| crystal | space group | theory | result | measured |
|---|---|---|---|---|
| KCuPdO2 | Imma | r2SCAN shifted to the HSE06 gap | refractive index at 589 nm (along a) 2.35; refractive index at 589 nm (along b) 2.38; refractive index at 589 nm (along c) 2.26 | - |
| FrYS2 | R-3m | r2SCAN+rVV10 shifted to the HSE06 gap | refractive index at 589 nm (across c) 2.31; refractive index at 589 nm (along c) 2.27 | - |
| C28H32N6 | P-1 | r2SCAN+rVV10 shifted to the HSE06 gap | refractive index at 589 nm (at 3° from c) 1.66; refractive index at 589 nm (nearly perpendicular to the ac plane) 1.76; refractive index at 589 nm (at 7° from a) 1.81 | - |
| La2BiO5 | C2 | r2SCAN shifted to the HSE06 gap | refractive index at 589 nm (at 30° from a) 2.22; refractive index at 589 nm (at 34° from c) 2.25; refractive index at 589 nm (along b) 2.26 | - |
| Mn7CrO16 | P2/m | r2SCAN+U shifted to the HSE06 gap | refractive index at 589 nm (at 16° from c) 2.58; refractive index at 589 nm (along b) 2.58; refractive index at 589 nm (at 16° from a) 2.72 | - |
| α-PbO2-type germanium dioxide | - | r2SCAN shifted to the HSE06 gap | refractive index at 589 nm (along a) 1.95; refractive index at 589 nm (along b) 1.96; refractive index at 589 nm (along c) 1.98 | GeO2 (α-quartz type, P3121): refractive index 1.695 (in the basal plane), refractive index 1.735 (along c) |
| LaMoO4 | Cmcm | r2SCAN+U shifted to the HSE06 gap | refractive index at 589 nm (along a) 2.26; refractive index at 589 nm (along b) 2.24; refractive index at 589 nm (along c) 2.19 | - |
| RbNb4Br11 | Pmma | r2SCAN+rVV10 shifted to the HSE06 gap | refractive index at 589 nm (along a) 2.27; refractive index at 589 nm (along b) 2.80; refractive index at 589 nm (along c) 2.26 | - |
| Gd3NSe3 | Pnma | r2SCAN shifted to the HSE06 gap | refractive index at 589 nm (along a) 2.96; refractive index at 589 nm (along b) 2.96; refractive index at 589 nm (along c) 2.94 | - |
| Ba2CeBe2P4 | C2/m | r2SCAN shifted to the HSE06 gap | refractive index at 589 nm (along b) 3.29; refractive index at 589 nm (along c) 3.22; refractive index at 589 nm (perpendicular to the bc plane) 3.66 | - |
| Ag2HgGeSe3S | Cm | r2SCAN+rVV10 shifted to the HSE06 gap | refractive index at 589 nm (along b) 3.02; refractive index at 589 nm (nearly perpendicular to the bc plane) 3.10; refractive index at 589 nm (at 4° from c) 3.36 | - |
| C16H19NO | P-1 | r2SCAN+rVV10 shifted to the HSE06 gap | refractive index at 589 nm (at 25° from b) 1.64; refractive index at 589 nm (at 8° from a) 1.79; refractive index at 589 nm (at 22° from c) 2.07 | - |
| tavorite-type vanadium fluorophosphate | - | r2SCAN+U shifted to the HSE06 gap | refractive index at 589 nm (at 58° from a) 1.81; refractive index at 589 nm (along b) 1.98; refractive index at 589 nm (at 30° from c) 2.26 | - |
| C12H12N2O6 | P-1 | r2SCAN+rVV10 shifted to the HSE06 gap | refractive index at 589 nm (at 29° from a) 1.49; refractive index at 589 nm (at 28° from b) 1.86; refractive index at 589 nm (at 30° from c) 1.98 | - |
| Ti2ON2 | P1 | r2SCAN shifted to the HSE06 gap | refractive index at 589 nm (at 42° from b) 3.28; refractive index at 589 nm (at 25° from a) 3.34; refractive index at 589 nm (at 36° from c) 3.38 | - |
| RaPoI | Immm | r2SCAN shifted to the HSE06 gap with spin–orbit coupling | refractive index at 589 nm (along a) 2.30; refractive index at 589 nm (along b) 2.68; refractive index at 589 nm (along c) 2.27 | - |
| Zn7V3O12(SO4)(OH)3 | P63mc | r2SCAN shifted to the HSE06 gap | refractive index at 589 nm (across c) 2.00; refractive index at 589 nm (along c) 1.98 | - |
| C13H13BrO3 | Cc | r2SCAN+rVV10 shifted to the HSE06 gap | refractive index at 589 nm (at 14° from a) 1.74; refractive index at 589 nm (at 26° from c) 1.76; refractive index at 589 nm (along b) 1.81 | - |
| CuV2(P2O7)2 | P21/c | r2SCAN+U shifted to the HSE06 gap | refractive index at 589 nm (nearly perpendicular to the bc plane) 1.76; refractive index at 589 nm (along b) 1.77; refractive index at 589 nm (at 7° from c) 1.90 | - |
| Y2ZnTiO6 | P21/c | r2SCAN shifted to the HSE06 gap | refractive index at 589 nm (at 15° from c) 2.11; refractive index at 589 nm (at 19° from a) 2.15; refractive index at 589 nm (along b) 2.17 | - |
| CrMoO4Cl | C2/m | r2SCAN+U shifted to the HSE06 gap | refractive index at 589 nm (at 11° from b) 2.08; refractive index at 589 nm (at 23° from a) 2.09; refractive index at 589 nm (at 10° from c) 2.12 | - |
| Tl3LaPu2Te6 | C2/m | r2SCAN+rVV10 shifted to the HSE06 gap | refractive index at 589 nm (nearly perpendicular to the ab plane) 3.14; refractive index at 589 nm (along b) 3.34; refractive index at 589 nm (at 6° from a) 3.36 | - |
| Li2HfSe2S | Immm | r2SCAN shifted to the HSE06 gap | refractive index at 589 nm (along a) 3.99; refractive index at 589 nm (along b) 2.98; refractive index at 589 nm (along c) 2.85 | - |
| Cs4Ga2S5 | P-1 | r2SCAN+rVV10 shifted to the HSE06 gap | refractive index at 589 nm (at 38° from b) 2.00; refractive index at 589 nm (at 28° from a) 2.04; refractive index at 589 nm (at 37° from c) 2.11 | - |